First-principles data

HSE gives interstitial Ni (Ni_i) in polar orthorhombic O2Zr a distance between Ni and its nearest neighbor O in the +4 charge state of 1.82 angstrom, a distance between Ni and its nearest neighbor O in the +3 charge state of 1.80 angstrom, a distance between Ni and its nearest neighbor O in the +2 charge state of 1.91 angstrom, a distance between Ni and its nearest neighbor O in the +1 charge state of 1.92 angstrom, a distance between Ni and its nearest neighbor O in the 0 charge state of 1.83 angstrom and a distance between Ni and its nearest neighbor O in the -2 charge state of 1.98 angstrom.